Compound & Symmetry & Case & Theory & Remark & Principal ¹⁸¹Ta hyperfine value (smallest in size) [MHz] & Principal ¹⁸¹Ta hyperfine value (middle in size) [MHz] & Principal ¹⁸¹Ta hyperfine value (largest in size) [MHz] \\
\hline
diamond cubic Si & Fd-3m & tantalum interstitial, charge 0, spin 1/2, about C3v symmetry, nucleus: Ta with 10 Si at 2.45 to 2.81 Å, part of the defect and with the most spin & HSE & transition-metal guests' couplings missed their lab check; sensitive to the k-mesh; much of the isotropic part may be the PAW potential's error; the PAW potential made test molecules' isotropic parts too large; rough, as it's sensitive to the k-mesh; the orbital term is left out, and may be large; the isotropic part lacks core polarization; in a test radical the isotropic part was over 25% off the all-electron value & -37.8 & -91.1 & -91.1 \\
m-HfO$_{2}$ & - & tantalum interstitial, charge 0, spin 1/2, about C1 symmetry, nucleus: Ta with 6 O at 2.07 to 2.35 Å and 3 Hf at 2.60 to 2.83 Å, part of the defect and with the most spin & HSE & transition-metal guests' couplings missed their lab check; much of the isotropic part may be the PAW potential's error; the PAW potential made test molecules' isotropic parts too large; the orbital term is left out, and may be large; the isotropic part lacks core polarization; in a test radical the isotropic part was over 25% off the all-electron value & 113 & 140 & 452 \\